When a neutral Os vacancy (V_Os) in cubic PdOsEr2 (space group Fm-3m) is calculated with r2SCAN with the RPA's correction, the energy of a vacancy of Os with the RPA's correction is 0.60 eV.